DFT results

| formula | symmetry | case | method | calculated band gap [eV] |
|---|---|---|---|---|
| HgZnS2 | I-42d | at 4.5 gigapascals | DFT (PBEsol) | 0.68 |